DFT results

1. Sb4Se3 (R-3m): r2SCAN+D4 total magnetic moment per atom 0.00 μB per atom
2. Li2BiTaO6 (R3): r2SCAN+rVV10 total magnetic moment per atom 0.00 μB per atom
3. Sn3Tl4O12 (P-1): DFT-r2SCAN total magnetic moment per atom 0.00 μB per atom
4. HfRh3B (Pm-3m): DFT-r2SCAN total magnetic moment per atom 0.00 μB per atom